Computed values

a rearranged form of α-cristobalite SiO2(101) with NH2, after adsorbing 3.7 HCl per nm² (1.63 nm² cell) was studied in r2SCAN+rVV10 (remark: the surface is metastable, as it has a lower form), where its mean Bader charge before the modification (surface Si bonded to 1 Cl of the added atoms) equals 3.33 e, its mean Bader charge after the modification (surface Si bonded to 1 Cl of the added atoms) equals 3.30 e, its mean length of the intact back bonds to O before the modification (surface Si bonded to 1 Cl of the added atoms) equals 1.623 Å and its mean length of the intact back bonds to O after the modification (surface Si bonded to 1 Cl of the added atoms) equals 1.607 Å.
the InP(110) surface carrying 24.5 adsorbed oxygen atoms per nm², with no adsorbates beforehand (1.47 nm² cell) was studied in r2SCAN+rVV10 (remark: a rebuilt layer, which a real surface needn't reach), where its mean Bader charge before the modification (surface P bonded to 4 O of the added atoms) equals -0.87 e and its mean Bader charge after the modification (surface P bonded to 4 O of the added atoms) equals 3.88 e.
O-covered CoSi2(111), Si-Co-Si trilayer terminated (8.2 O per nm², starting from the bare surface) (1.10 nm² cell) was studied in r2SCAN+rVV10 (remark: a rebuilt layer, which a real surface needn't reach), where its mean Bader charge before the modification (surface Si bonded to 1 O of the added atoms) equals 0.41 e, its mean Bader charge after the modification (surface Si bonded to 1 O of the added atoms) equals 1.29 e, its mean length of the intact back bonds to Co before the modification (surface Si bonded to 1 O of the added atoms) equals 2.264 Å and its mean length of the intact back bonds to Co after the modification (surface Si bonded to 1 O of the added atoms) equals 2.304 Å.
asymmetric-dimer Si0.5Ge0.5(100)-p(2×2) dosed from the pristine state to 8.2 adsorbed H per nm² (1.23 nm² cell) was studied in r2SCAN+rVV10 (remark: a rebuilt layer, which a real surface needn't reach; one random arrangement of the alloy), where its mean Bader charge before the modification (surface Si bonded to 1 H of the added atoms) equals 0.08 e, its mean Bader charge after the modification (surface Si bonded to 1 H of the added atoms) equals 0.89 e, its mean length of the intact back bonds to Ge, Si before the modification (surface Si bonded to 1 H of the added atoms) equals 2.387 Å and its mean length of the intact back bonds to Ge, Si after the modification (surface Si bonded to 1 H of the added atoms) equals 2.404 Å.
a rearranged form of hydroxylated tetragonal SrTiO3(001), SrO-ended, with OH that bridge two Sr and lattice OH, after adsorbing 3.3 HCl per nm² (1.21 nm² cell) was studied in r2SCAN+rVV10 (remark: a rebuilt layer, which a real surface needn't reach), where its mean Bader charge before the modification (surface O bonded to 1 H of the added atoms) equals -1.33 e, its mean Bader charge after the modification (surface O bonded to 1 H of the added atoms) equals -1.26 e, its mean length of the intact back bonds to Sr before the modification (surface O bonded to 1 H of the added atoms) equals 2.532 Å and its mean length of the intact back bonds to Sr after the modification (surface O bonded to 1 H of the added atoms) equals 2.737 Å.
Within r2SCAN+rVV10, clean hexagonal La2O3(0001) after uptake of 7.5 HCl/nm² (1.20 nm² cell) (remark: a rebuilt layer, which a real surface needn't reach) is found to have a mean Bader charge before the modification (surface La bonded to 1 Cl of the added atoms) of 2.08 e, a mean Bader charge after the modification (surface La bonded to 1 Cl of the added atoms) of 2.14 e, a mean length of the intact back bonds to O before the modification (surface La bonded to 1 Cl of the added atoms) of 2.471 Å and a mean length of the intact back bonds to O after the modification (surface La bonded to 1 Cl of the added atoms) of 2.462 Å.